orthorhombic La6Sr21O26 (space group Immm); r²SCAN; density 5.52 g/cm³; energy above competing phases 71 meV/atom; cohesive energy 5.43 eV/atom; states at Fermi level 0.21 per eV per atom
tetragonal FeMn2O3 (space group I-4m2); r²SCAN+U; energy above competing phases 37 meV/atom
AlSiCN (space group P3m1), (10-13) surface; r²SCAN (remark: may be polar); surface energy 3.0 J/m2
TiGeWO6 (space group Cc); r²SCANh; energy of formation -2.4 eV/atom
monoclinic B6C (space group C2/m); r²SCAN with spin-orbit coupling; band gap by r2SCAN with spin-orbit coupling 0.00 eV
trigonal bismuth trisulfide (Bi2S3) (space group P-3m1); HSE; calculated band gap 1.3 eV; vs experiment: Bi2S3 (Pnma): band gap 1.3 eV (direct)
HgCd3Te4 (space group P-43m); r²SCAN+rVV10 with the gap of HSE06, with independent particles; highest principal long-wave refractive index 2.86; energy of the single oscillator that stands for its dispersion 3.4 eV
tetragonal Au4Nb (space group I4/m); r²SCAN, from the Fermi surface; mean plasma frequency 3.32 eV
cubic PdFeCa2H6 (space group Fm-3m), temperature: 600, bands: hse06, doping: 21; Boltzmann transport with scattering in proportion to the density of states (r²SCAN's bands fitted to HSE06's, with spin-orbit coupling); Seebeck coefficient with 10²¹ electrons per cm³ at 600 K, with scattering in proportion to the density of states -90 μV/K; Seebeck coefficient with 10²¹ holes per cm³ at 600 K, with scattering in proportion to the density of states 208 μV/K
monoclinic Ag5NaSi3O9 (space group P2_1/c); r²SCAN; density 5.28 g/cm³; energy above competing phases 31 meV/atom; cohesive energy 4.78 eV/atom
LiCd3 (space group Pm-3m), (111) surface; r²SCAN; work function 4.0 eV
wurtzite CdSe (space group P63mc), (11-20) surface; r²SCAN; surface energy 0.3 J/m2
trigonal Cr2Ni2Ge2O9 (space group P-3c1); r²SCAN+U; shear modulus 107 GPa; Young's modulus 275 GPa
hexagonal titanium dichloride (TiCl2) (space group P6_3/mmc); G₀W₀@r²SCAN; calculated least direct gap by G0W0 with spin-orbit coupling 1.46 eV; calculated excess of the least direct gap over the band gap by G0W0 with spin-orbit coupling 0.14 eV
PdAu3H (space group P4/nmm); the DFT code's r²SCAN, for its lowest face; surface energy 0.87 J/m²; work function 5.18 eV
orthorhombic NiZn2O4 (space group Imma); r²SCAN+U; largest atomic moment 0.60 μB; magnetisation 0.00 T; size of the spin polarisation at Fermi level 88 %; lead of parallel spins over the best other order 14 meV per magnetic atom
monoclinic Bi3Ho8O8Te (space group C2/m); r²SCAN; bulk modulus 80 GPa
Ni3Ge (space group P63/mmc); r²SCAN; volume 11 Å³/atom
monoclinic TiZnDy6O12 (space group Cm), gap: HSE06, wavelength: 589, thickness: 500; r²SCAN with independent particles and HSE06's gap, at long wavelengths; long-wave refractive index by independent particles 1.95; long-wave birefringence by independent particles 0.033
Cs4ZnSb2 (space group R-3m); an optimally tuned hybrid with spin-orbit coupling; calculated band gap 2.0 eV
tetragonal InCdHgNaTe4 (space group I-4), temperature: 600, bands: hse06, carriers: holes, doping: 19; strained cells' levels (r²SCAN, without spin-orbit coupling); holes' deformation potential 1.0 eV
orthorhombic NiWNa6As4 (space group I222); HSE; calculated least direct gap 1.16 eV
orthorhombic Ti4CsGe2Si2Te4 (space group Cmmm); r²SCAN; energy of formation -0.8 eV/atom
orthorhombic MgSi3C2N2 (space group Pmn2_1); r²SCAN; electronic permittivity by r2SCAN 5.46
cubic Ni2Y2O7 (space group Fd-3m); r²SCAN; volume 11 Å³/atom
rhombohedral Ga6Zn8Cu3Y2 (space group R-3m), (01-11) surface; GGA-PBEsol; surface energy 1.1 J/m2
γ-YDS (space group P2_1/c); r²SCAN, Reuss's bound at 300 K; Reuss bulk modulus at 300 K by r2SCAN 139.7 GPa; vs experiment: bulk modulus 112 GPa (γ, ceramic)
orthorhombic HfY2O5 (space group Cmcm); r²SCAN; lattice thermal conductivity along a at 300 K by the Boltzmann equation in r2SCAN 11.31 W/(m K); lattice thermal conductivity along b at 300 K by the Boltzmann equation in r2SCAN 7.32 W/(m K); lattice thermal conductivity along c at 300 K by the Boltzmann equation in r2SCAN 11.71 W/(m K); free path beyond which half of the heat is carried at 300 K by the Boltzmann equation in r2SCAN 54.4 nm; mean lattice thermal conductivity with one isotope of each element at 300 K by the Boltzmann equation in r2SCAN 10.13 W/(m K); share of the heat-carrying phonons' scattering that is by four-phonon collisions at 300 K by the Boltzmann equation in r2SCAN 5.7 %
trigonal Zr4C3Cl2 (space group P-3m1); r²SCAN; volume 16 Å³/atom
FeCoBe2 (space group I4/mmm); r²SCAN, for the best-conducting or the mean polarisation (remark: above a zero of ε1 at 0.58 eV that is too damped to count); energy of the lowest plasmon for the best-conducting or the mean polarisation 20.13 eV
tetragonal Nb2CN (space group I4_1/amd); r²SCAN; shear modulus 175 GPa; Young's modulus 442 GPa
tetragonal GePoO4 (space group I4_1/a), temperature: 900, bands: hse06, carriers: electrons, doping: 19; AMSET without the carriers' screening of phonons (r²SCAN's bands fitted to HSE06's, with spin-orbit coupling); Seebeck coefficient with 10¹⁹ electrons per cm³ at 900 K by AMSET -576 μV/K; peak power factor with electrons at 900 K by AMSET 5.0 μW/(cm K²); peak power factor with electrons at 900 K by AMSET along the best axis 6.7 μW/(cm K²); ratio of the best axis's peak power factor with electrons at 900 K by AMSET to the worst axis's at that doping 4.1; peak figure of merit with electrons at 900 K for an assumed lattice 0.40